{"formula": "ZnMnTe2", "sg": "R-3m", "xc": "r2SCAN meta-GGA", "remark": "doubtful: it includes the strain energy of another functional's geometry", "formation energy [eV per atom]": -0.29}
{"formula": "InGa4N5", "sg": "R3m", "xc": "optB88-vdW", "remark": "doubtful: it includes the strain energy of another functional's geometry", "formation energy [eV per atom]": -0.58}
{"formula": "Na2H2NI", "sg": "Pm", "xc": "GGA-PBEsol", "formation energy [eV per atom]": -0.51}
{"formula": "FeP", "sg": "P63/mmc", "xc": "GGA-PBEsol", "formation energy [eV per atom]": -0.55, "measured": "FeP (Pnma): formation enthalpy = -30 kcal/mol (298 K)"}